Computed values

β-Si3N4 (P63/m), point defect N_Si, net magnetization 1 μB (q = +2), 0 μB (q = +1)
functional: DD-r2SCAN
remark: a lower electronic state was found; one vibration describes it poorly; from an extrapolated curve; such values missed their lab check
electron–phonon coupling strength (Huang–Rhys factor) in charge state +2, from the geometry of charge state +1: 46

orthorhombic hafnium oxide HfO2 (Pca21), point defect V_Hf, net magnetization 0 μB (q = 0), 1 μB (q = -1)
functional: DD-r2SCAN
remark: the same atoms are lower as another defect; a lower electronic state was found; one vibration describes it poorly; such values missed their lab check
electron–phonon coupling strength (Huang–Rhys factor) in charge state 0, from the geometry of charge state -1: 31
effective phonon frequency ħΩ for charge state 0 in the 0/-1 configuration coordinate diagram: 82 meV
electron–phonon coupling strength (Huang–Rhys factor) in charge state -1, from the geometry of charge state 0: 130
effective phonon frequency ħΩ for charge state -1 in the 0/-1 configuration coordinate diagram: 32 meV

α-quartz SiO2, point defect C_i, net magnetization 0 μB (q = 0), 1 μB (q = -1)
functional: DFT-HSE06
remark: one vibration describes it poorly; such values missed their lab check
electron–phonon coupling strength (Huang–Rhys factor) in charge state 0, from the geometry of charge state -1: 81
effective phonon frequency ħΩ for charge state 0 in the 0/-1 configuration coordinate diagram: 24 meV
electron–phonon coupling strength (Huang–Rhys factor) in charge state -1, from the geometry of charge state 0: 40
effective phonon frequency ħΩ for charge state -1 in the 0/-1 configuration coordinate diagram: 36 meV
emission FWHM at 0 K for hole capture in charge state -1: 0.62 eV